{"compound": "monoclinic zirconia", "system": "nitrogen atom occupying an oxygen lattice site neighboring an aluminum atom occupying a zirconium lattice site, charge +3, spin 1/2, on the O site with 3 Zr at a mean 2.09 Å, about C1 symmetry, nucleus: Zr with 7 O at 2.07 to 2.31 Å, 3.23 Å from the atom with the most spin", "method": "DD-PBE0 on HSE06 geometries", "C_Q(⁹¹Zr) [MHz]": -45.1, "net spin within the atom's Voronoi cell [electrons]": 0.012}